Calculations on a Bi<sub>Cu</sub> center in CuCo<sub>2</sub>S<sub>4</sub> in I4<sub>1</sub>/amd, tetragonal (1 out of 4) with DFT-PBEsol yield an electronic density of states near the Fermi level (within about 0.4 eV) of 0.395 states/eV per atom.
As measured, ZrC (Fm-3m) has a work function of 3.8 eV. With DFT-PBE, we obtain for rock-salt ZrC(001) surface in Fm-3m, cubic (9.4 Å thick layer) an electron work function of 3.90 eV.
In experiments on undoped ZnO (wurtzite, P63mc), the band gap is 3.37 eV. Calculations on a Mg<sub>Zn</sub> center in wurtzite ZnO in P6<sub>3</sub>mc, hexagonal (Mg doping level: 25%) with GW (G0W0@PBE) yield a calculated maximum gap around the Fermi energy of 2.485 eV and a calculated HOMO-LUMO gap of 2.485 eV.
Calculations on Ca<sub>2</sub>Ti<sub>3</sub>O<sub>8</sub> in C2/m, monoclinic with DFT (r2SCAN) (remark: doubtful: it includes the strain energy of another functional's geometry) yield a heat of formation of -3.42 eV/atom.
Calculations on the (110) face of beta-brass (CuZn) (10.3 Å thick layer) with DFT-PBE (remark: doubtful) yield an electronic density of states near the Fermi level (within about 0.2 eV) of 0.325 states/eV per atom.
With PBE+D3(BJ), we obtain for a Si<sub>N</sub> center in AlIn<sub>3</sub>NSb<sub>3</sub> in R3m, rhombohedral (+1.2% biaxial strain in the (0001) plane (indexed on the ordered cell), 1 in 4) (remark: doubtful: it includes the strain energy of another functional's geometry) a substitutional energy of -0.05 eV.
With DFT-PBE, we obtain for Zr<sub>2</sub>SnPbH<sub>6</sub> in Amm2, orthorhombic (remark: doubtful: the cell and its end members may not have kept one structure) a ΔH<sub>mix</sub> relative to ZrSnH<sub>3</sub> (Cmcm) and ZrPbH<sub>3</sub> (Cmcm) of 3.973 meV/atom.
With DFT (LDA), we obtain for Cl substituting for S (next to 3 W) in MoWS4 in P-6m2 (1 in 16) (remark: doubtful) a total spin magnetic moment of the cell of 0.000 Bohr magnetons and a max. atomic spin moment m<sub>s</sub> of 0.000 Bohr magnetons.
Calculations on a 2D sheet of tetragonal BiOCl in P4/nmm, tetragonal (2-layer slab) with PBE+D3(BJ) yield a cleaving energy of 0.44 J/m2.
Calculations on TiWN in P3m1, trigonal with DFT-PBEsol yield a heat of formation of -0.92 eV/atom.
With DFT-PBEsol, we obtain for orthorhombic MnCoSi(010) surface in Pnma, orthorhombic (7.2 Å thick layer) an E<sub>surf</sub> of 2.72 J/m2.
With DFT-PBEsol, we obtain for a Ga<sub>Si</sub> center in Si<sub>3</sub>Ge<sub>5</sub> in P-43m, cubic (Ga doping level: 16.7%) a lattice parameter a of 5.605 Å, a ⟨d⟩ from the doped site to its 4 NNs of 2.425 Å and a lattice volume change on a per-atom basis of 0.938 %.
With PBE0@PBE, we obtain for an Al<sub>Ge</sub> center in SnGe<sub>2</sub>SiO<sub>8</sub> in C2, monoclinic (1 out of 4) a calculated maximum gap around the Fermi energy of 3.994 eV, a calculated HOMO-LUMO gap of 1.389 eV, a total spin magnetic moment of the cell of 1 Bohr magnetons and a max. atomic spin moment m<sub>s</sub> of 0.168 Bohr magnetons.
In the lab, TiO2 (rutile, P42/mnm) shows a mean surface energy of 2.2 J/m² (surface enthalpy). Calculations on the (100) face of TiO<sub>2</sub>(B) in C2/m, monoclinic (11.5 Å thick layer) with PBEsol+U (remark: doubtful: it includes the strain energy of another functional's geometry) yield an E<sub>surf</sub> of 0.94 J/m2.
With HSE06@PBE, we obtain for the (001) surface of Ba2SnO4 in I4/mmm (6.7 Å film) a calculated VBM–CBM gap of 3.60 eV.
In experiments on SiO2 (phase not stated), the mean surface energy is 0.287 J/m². With DFT-PBEsol, we obtain for rutile-type SiO<sub>2</sub>(101) surface (11.3 Å thick layer) an E<sub>surf</sub> of 2.19 J/m2.